Compound & Symmetry & System & Theory & Remark & Formation energy [eV] \\
\hline
Li3H3N2 & No. 6 & neutral N self-interstitial, 32 atoms per supercell, pure elements as reference & DFT (PBEsol) & - & 1.78 \\
ordered PdTe1.5Se0.5 & No. 4 & neutral vacant Pd site (next to 2 Se and 4 Te), 24 atoms per supercell, pure elements as reference & rev-vdW-DF2 & doubtful: it includes the strain energy of another functional's geometry & 1.00 \\
Hf4CN3 & No. 123 & neutral vacant N site (site 1 of 2), 32 atoms per supercell, pure elements as reference & SCAN+rVV10 & doubtful: it includes the strain energy of another functional's geometry & 3.87 \\
Hf4GaC2Se & No. 187 & neutral vacant Hf site (site 1 of 2), 32 atoms per supercell, pure elements as reference & DFT (r2SCAN) & - & 3.88 \\
Pb2Ti4O9F2 & No. 12 & neutral vacant Ti site (next to 1 F and 5 O), 34 atoms per supercell, pure elements as reference & MACE-MPA-0 (machine-learned potential) & - & 13.20 \\
Sc2ZrIr9 & No. 123 & neutral interstitial N atom, 24 atoms per supercell, pure elements as reference & hybrid DFT (HSE06) & doubtful: it includes the strain energy of another functional's geometry & 0.57 \\
ordered Ga0.75Al0.25N & No. 160 & neutral Al on the Ga site (site 2 of 3), 32 atoms per supercell, pure elements as reference & DFT (PBEsol) & - & -1.74 \\
ordered CdS0.25Se0.75 & No. 6 & neutral vacant Se site (site 2 of 6), 32 atoms per supercell, pure elements as reference & hybrid DFT (HSE06) & - & 3.01 \\
CaIr2Si & I41/amd & neutral Si vacancy, 32-atom cell, from the pure elements & DFT (r2SCAN) & - & 4.35 \\
Ca2ZnNSb & No. 123 & neutral vacant N site, 30 atoms per supercell, pure elements as reference & DFT (PBEsol) & - & 1.14 \\
RuCo2Al3 & No. 123 & neutral vacant Al site (8-fold site), 24 atoms per supercell, pure elements as reference & DFT (r2SCAN) & doubtful & 4.17 \\
Mg3Y3IrAgCu & P3 & neutral C interstitial, 27-atom cell, from the pure elements & DFT (r2SCAN) & - & 0.38 \\